Computed values

Within r2SCAN, wurtzite ZnO with Mg on 16.7% of the cation sites ((0001) film at +1% biaxial strain, one quasi-random Zn40Mg8O48 cell, uniform polarization reversal through the layered hexagonal structure) (remark: the same calculation in r2SCAN+rVV10 missed its lab check; real films switch at far lower fields) is found to have an intrinsic coercive field from the maximum slope of the switching path, forward of 20.9 MV/cm and a homogeneous-switching coercive field from the path's steepest slope, backward of 21.0 MV/cm.

Pca2₁ Hf$_{0.5}$Zr$_{0.5}$O$_2$ with Y on 12.5% and Ta on 12.5% of the cation sites (no applied stress, one quasirandom Hf$_{12}$Zr$_{12}$Y$_4$Ta$_4$O$_{64}$ supercell, single-domain homogeneous reversal by way of the T phase (P4_2/nmc)) was studied in PBEsol (remark: the same calculation in r2SCAN+rVV10 missed its lab check; real films switch at far lower fields), where its intrinsic coercive field from the maximum slope of the switching path, forward equals 11.1 MV/cm and its homogeneous-switching coercive field from the path's steepest slope, backward equals 12.1 MV/cm.

Within r2SCAN, In-doped wurtzite Ga$_{0.75}$Sc$_{0.25}$N with In on 12.5% of cation sites (0 GPa, one Ga$_{30}$Sc$_{12}$In$_6$N$_{48}$ quasirandom supercell, spatially uniform +P to −P switching through P6_3/mmc) (remark: the same calculation in r2SCAN+rVV10 missed its lab check; real films switch at far lower fields) is found to have an intrinsic coercive field from the maximum slope of the switching path, forward of 23.7 MV/cm and a homogeneous-switching coercive field from the path's steepest slope, backward of 23.7 MV/cm.

Sc-doped wurtzite AlN with Sc on 45.8% of cation sites (0 GPa, one Al$_{26}$Sc$_{22}$N$_{48}$ quasirandom supercell, spatially uniform +P to −P switching through P6_3/mmc) was studied in PBEsol (remark: the same calculation in r2SCAN+rVV10 missed its lab check; real films switch at far lower fields), where its intrinsic coercive field from the maximum slope of the switching path, forward equals 2.7 MV/cm and its homogeneous-switching coercive field from the path's steepest slope, backward equals 2.5 MV/cm.

polar orthorhombic (Pca21) HfO2 with Sc on 6.25% of the cation sites and Ta on 6.25% of the cation sites (stress-free, one quasi-random Hf28Sc2Ta2O64 cell, uniform polarization reversal with oxygen crossing the cation planes, through Pbcm) was studied in PBEsol (remark: the same calculation in r2SCAN+rVV10 missed its lab check; real films switch at far lower fields), where its intrinsic coercive field from the maximum slope of the switching path, forward equals 18.0 MV/cm and its homogeneous-switching coercive field from the path's steepest slope, backward equals 17.9 MV/cm.

aluminum-substituted HfO$_2$ in the ferroelectric o-phase (Pca21) with a cation doping level of 6.25%, a compensating vacancy concentration of 1.56% of O sites and sequential dopant filling of adjacent (001) cation layers (Pbcm-mediated uniform switching, O displaced through the metal planes, Hf$_{30}$Al$_2$O$_{63}$ supercell, no external stress) was studied in PBEsol (remark: the same calculation in r2SCAN+rVV10 missed its lab check; real films switch at far lower fields), where its intrinsic coercive field from the maximum slope of the switching path, forward equals 14.5 MV/cm and its homogeneous-switching coercive field from the path's steepest slope, backward equals 14.5 MV/cm.

the polar Pca2₁ phase of HfO$_2$ with 3.12 cat.% Sr and compensating vacancies on 1.56% of O sites (no applied stress, one quasirandom Hf$_{31}$SrO$_{63}$ supercell, single-domain homogeneous reversal by way of the T phase (P4_2/nmc)) was studied in PBEsol (remark: the same calculation in r2SCAN+rVV10 missed its lab check; real films switch at far lower fields), where its intrinsic coercive field from the maximum slope of the switching path, forward equals 15.0 MV/cm and its homogeneous-switching coercive field from the path's steepest slope, backward equals 11.4 MV/cm.

the polar Pca2₁ phase of Hf$_{0.5}$Zr$_{0.5}$O$_2$ with 6.25 cat.% Ga and compensating vacancies on 1.56% of O sites ((111) thin film, in-plane biaxial strain +1%, one Hf$_{15}$Zr$_{15}$Ga$_2$O$_{63}$ quasirandom supercell, homogeneous ferroelectric switching with the path passing through the tetragonal polymorph) was studied in r2SCAN (remark: the same calculation in r2SCAN+rVV10 missed its lab check; the tetragonal structure is distorted; real films switch at far lower fields), where its intrinsic coercive field from the maximum slope of the switching path, forward equals 6.7 MV/cm and its homogeneous-switching coercive field from the path's steepest slope, backward equals 3.7 MV/cm.